First-principles data

According to HSE06 hybrid DFT, the P<sub>N</sub>–Be<sub>Ga</sub> pair in wurtzite GaN (space group No. 186) (charge 0, spin 1/2, about Cs symmetry, nucleus: Ga with 3 N at 1.92 to 1.93 Å and 1 P at 2.25 Å, 2.25 Å from the atom with the most spin) (remark: the isotropic part lacks core polarization) has a principal value of A(⁶⁹Ga) closest to zero of -33.2 MHz, an intermediate-magnitude principal value of the ⁶⁹Ga hyperfine tensor of -45.7 MHz and a ⁶⁹Ga principal hyperfine coupling constant (largest in magnitude) of -46.1 MHz.
According to RPBE on r2SCAN geometries, the recoil ejection of Cl from the surface of H-passivated Si<sub>0.5</sub>Ge<sub>0.5</sub>(100)-2×1 (one H on every dimer atom) after an uptake of 3.3 HCl/nm² (outermost Cl atom with 1 Cl-Si bond to the surface, recoil along the outward surface normal, 1.22 nm² cell, 0 K) (remark: not checked against measurements) has a neutral Cl removal energy at frozen geometry of 4.17 eV.
According to HSE06 hybrid DFT, the Si<sub>Ga</sub>–O<sub>As</sub> pair in zinc-blende GaAs (minimum-energy configuration at every charge state) has a relaxation volume for q = +2, E<sub>F</sub> at the VBM of -1.8 Å^3, a relaxation volume in charge state +2 with the Fermi level at the conduction band minimum of 36.0 Å^3, a lowest (most negative or least positive) strain derivative of the formation energy among defect orientations, (001) biaxial tension, charge state +2, Fermi level at the valence band maximum of -25 meV/%, a maximum dE_f/dε over defect orientations for biaxial tensile strain in the (001) plane, q = +2, E<sub>F</sub> at the VBM of 77 meV/%, a dE_f/dε for uniaxial stress ∥ [110] (ε > 0 in tension, q = +2, E<sub>F</sub> = E<sub>VBM</sub>, min. over orientations) of -24 meV/% and a maximum strain derivative of the defect formation energy over orientations, uniaxial tension along [110], charge state +2, Fermi level at the VBM of 90 meV/%.
At the optB86b-vdW on r2SCAN geometries level, the Sb<sub>Ti</sub> defect in hexagonal Ti<sub>5</sub>Si<sub>3</sub> (space group No. 193) (lowest of the nonequivalent sites, elemental-reference or zero-vacancy-energy bounds for the rich limits, equilibrium with other compounds disregarded) (remark: not checked against measurements) shows a dissolution energy of Sb from bulk Sb (Ti-rich) of 2.63 eV and a dissolution energy of Sb from bulk Sb (Si-rich) of 1.39 eV.